Computed values

We ran r²SCAN+rVV10 on InSr3O (P6_3/mmc) and found that its log moment slope with log volume is 1.12 and its hydrostatic bulk modulus is 35.1 GPa.

When NiFeSi (P6_3/mmc) is calculated with r²SCAN, the log moment slope with log volume is 0.96 and the hydrostatic bulk modulus is 193 GPa.

When InMnAg2Se4 (I-4) is calculated with r²SCAN+rVV10, the log moment slope with log volume is 0.51 and the hydrostatic bulk modulus is 55.3 GPa.

When Ba2FeIrO6 (P-3m1) is calculated with r²SCAN+U, the log moment slope with log volume is 0.11 and the hydrostatic bulk modulus is 142 GPa.

When CeAgSn (P63mc) is calculated with r²SCAN, the log moment slope with log volume is -0.06 and the hydrostatic bulk modulus is 64.3 GPa.

We ran r²SCAN+rVV10 on IrSrBa (P2_1/m) and found that its log moment slope with log volume is -0.07 and its hydrostatic bulk modulus is 21.2 GPa.

We ran r²SCAN on double perovskite IrYSr2O6 (P2_1/c) and found that its log moment slope with log volume is 0.07 and its hydrostatic bulk modulus is 152 GPa.

We ran r²SCAN+rVV10 on La8NTe3S3 (R-3m) and found that its log moment slope with log volume is 0.64 and its hydrostatic bulk modulus is 63.1 GPa.

When AgGeIrO6 (C2/c) is calculated with r²SCAN, the log moment slope with log volume is 1.08 and the hydrostatic bulk modulus is 94.6 GPa.

When Ir5Co (Amm2) is calculated with r²SCAN, the log moment slope with log volume is 1.24 and the hydrostatic bulk modulus is 340 GPa.

When ordered Zr0.5Ti0.5Pd (P2_1/m) is calculated with r²SCAN, the log moment slope with log volume is 1.77 and the hydrostatic bulk modulus is 140 GPa.

When Pb3La5I (P6_3/mcm) is calculated with r²SCAN, the log moment slope with log volume is 0.31 and the hydrostatic bulk modulus is 48.6 GPa.

We ran r²SCAN on RhCoTa (P6_3/mmc) and found that its log moment slope with log volume is 3.25 and its hydrostatic bulk modulus is 250 GPa.

When Zn4ZrY5 (P4/mmm) is calculated with r²SCAN, the log moment slope with log volume is 2.13 and the hydrostatic bulk modulus is 62.5 GPa.

When Co5IrAl6 (Cmmm) is calculated with r²SCAN, the log moment slope with log volume is 4.99 and the hydrostatic bulk modulus is 181 GPa.

When Fe13Ge3 (Pm-3m) is calculated with r²SCAN, the log moment slope with log volume is 0.66 and the hydrostatic bulk modulus is 161 GPa.

We ran r²SCAN on CoW2P3 (C2/m) and found that its log moment slope with log volume is 8.98 and its hydrostatic bulk modulus is 200 GPa.

We ran r²SCAN on Hf2Zr3Co2 (C2/m) and found that its log moment slope with log volume is 3.64 and its hydrostatic bulk modulus is 110 GPa.

We ran r²SCAN on Mn3Ir4Al (Pmmm) and found that its log moment slope with log volume is 0.37 and its hydrostatic bulk modulus is 234 GPa.

We ran r²SCAN on ScTiO (P4/nmm) and found that its log moment slope with log volume is 2.24 and its hydrostatic bulk modulus is 147 GPa.

We ran r²SCAN on MoTa2Ti (P4/mmm) and found that its log moment slope with log volume is 9.02 and its hydrostatic bulk modulus is 177 GPa.

We ran r²SCAN+U on MnAgO3 (Cmmm) and found that its log moment slope with log volume is 1.29 and its hydrostatic bulk modulus is 166 GPa.

We ran r²SCAN on Al4IrRh2Co (R-3m) and found that its log moment slope with log volume is 2.44 and its hydrostatic bulk modulus is 204 GPa.

We ran r²SCAN on Ni3CoY2P4 (P-4m2) and found that its log moment slope with log volume is 1.12 and its hydrostatic bulk modulus is 152 GPa.

We ran r²SCAN on Pt5MnGe (P4/mmm) and found that its log moment slope with log volume is 0.30 and its hydrostatic bulk modulus is 210 GPa.

We ran r²SCAN on Sc2La2CSb2 (I4/mmm) and found that its log moment slope with log volume is 2.76 and its hydrostatic bulk modulus is 73.9 GPa.

We ran r²SCAN on Ni3FeLa2As4 (P-4m2) and found that its log moment slope with log volume is 0.91 and its hydrostatic bulk modulus is 115 GPa.

We ran r²SCAN on Ga2PtPdTi2 (P-6m2) and found that its log moment slope with log volume is 3.14 and its hydrostatic bulk modulus is 153 GPa.

When La2AlTe (Cmcm) is calculated with r²SCAN+rVV10, the log moment slope with log volume is -1.75 and the hydrostatic bulk modulus is 54.7 GPa.

When GaFe14Si (P4/mmm) is calculated with r²SCAN, the log moment slope with log volume is 0.60 and the hydrostatic bulk modulus is 164 GPa.

We ran r²SCAN on Al2IrRhCo2Ti2 (P-4m2) and found that its log moment slope with log volume is 1.27 and its hydrostatic bulk modulus is 199 GPa.

We ran r²SCAN+U on MnLaBaO4 (I4mm) and found that its log moment slope with log volume is 0.14 and its hydrostatic bulk modulus is 115 GPa.